Simulation summary

Ir(111) with one fcc-bound O atom per four top-layer Ir atoms (2×2 periodicity), C atom (bonded to H and 2 O) of intact adsorbed HCOOH, coverage = 0.98/nm2 / RPBE ΔSCF on r2SCAN+rVV10 geometries / core-level C 1s binding energy (from the Fermi level, calibrated to one measured line) 287.35 eV